Simulation summary

* clean Si(001)-(2×1), reaction SiH2I2(g) → SiH2I* + I* (dissociative adsorption; the two halves go to neighbouring atoms of two dimers in one row) at whichever two nearby dimer atoms give the lowest path (bare Si and bare Si), cell cross-section 2.36 nm² parallel to the surface: r2SCAN+rVV10 d(Si–Si) at the TS (bond formed) 3.11 Å, TS distance between the I and Si atoms that become bonded 2.73 Å, TS bond length of the Si–I bond that is cleaved 2.59 Å, lower bound on the magnitude of the imaginary frequency at the transition state 103 cm⁻¹